Computed values

We ran r²SCAN on Ti27N28 (space group P-3m1) and found that its ρ_calc is 5.36 g/cm3, its decomposition energy (negative if stable) is 35 meV/atom, its cohesive energy E_c is 6.62 eV/atom and its DOS at E_F is 0.41 per eV per atom. We ran r²SCAN on ScTi3C3N (space group R3m) and found that its ρ_calc is 4.73 g/cm3, its decomposition energy (negative if stable) is 86 meV/atom, its cohesive energy E_c is 6.91 eV/atom and its DOS at E_F is 0.15 per eV per atom. We ran r2SCAN+rVV10 on BiMgCs (space group P6_3/mmc) and found that its ρ_calc is 4.78 g/cm3, its decomposition energy (negative if stable) is 133 meV/atom and its cohesive energy E_c is 2.22 eV/atom. We ran r2SCAN+rVV10 on LiCaPrBONTe2 (space group C2) and found that its ρ_calc is 4.66 g/cm3. We ran r2SCAN+rVV10 on Ir3La4 (space group I-43d) and found that its ρ_calc is 10.56 g/cm3, its decomposition energy (negative if stable) is -3 meV/atom, its cohesive energy E_c is 6.39 eV/atom and its DOS at E_F is 0.66 per eV per atom. We ran r2SCAN+U+rVV10 on Ba3Fe2O5Br2 (space group I213) and found that its ρ_calc is 5.00 g/cm3 and its decomposition energy (negative if stable) is -22 meV/atom. We ran r²SCAN on KCo2Al9 (space group P6/mmm) and found that its ρ_calc is 3.16 g/cm3, its decomposition energy (negative if stable) is -32 meV/atom, its cohesive energy E_c is 3.84 eV/atom and its DOS at E_F is 0.26 per eV per atom. We ran r²SCAN on Hf3TaFe8 (space group P3m1) and found that its ρ_calc is 11.33 g/cm3, its decomposition energy (negative if stable) is 15 meV/atom, its cohesive energy E_c is 5.58 eV/atom and its DOS at E_F is 0.57 per eV per atom. When TlZr2B3 (space group P-6m2) is calculated with r²SCAN, the ρ_calc is 8.44 g/cm3, the cohesive energy E_c is 6.13 eV/atom and the DOS at E_F is 0.273 per eV per atom. When MoCu2O6 (space group P4_2/mnm) (non-spin-polarized) is calculated with r2SCAN+U, the ρ_calc is 5.73 g/cm3 and the DOS at E_F is 0.144 per eV per atom. We ran optB86b-vdW on PbBi2O4 (space group I4/mmm) and found that its ρ_calc is 9.09 g/cm3. We ran r²SCAN on neodymium tantalate (space group I222) and found that its ρ_calc is 7.57 g/cm3. When PbPd5Sb (space group I4/mmm) is calculated with LDA, the ρ_calc is 12.42 g/cm3 and the DOS at E_F is 0.42 per eV per atom. When W7Ta (space group Im-3m) is calculated with r²SCAN, the ρ_calc is 18.94 g/cm3, the decomposition energy (negative if stable) is 2 meV/atom, the cohesive energy E_c is 8.02 eV/atom and the DOS at E_F is 0.36 per eV per atom. When Pt5ScGe (space group P4/mmm) is calculated with r²SCAN, the ρ_calc is 16.08 g/cm3 and the DOS at E_F is 0.30 per eV per atom. We ran r2SCAN+rVV10 on Ga37As34 (space group P3) and found that its ρ_calc is 5.29 g/cm3, its decomposition energy (negative if stable) is 53 meV/atom, its cohesive energy E_c is 3.41 eV/atom and its DOS at E_F is 0.09 per eV per atom.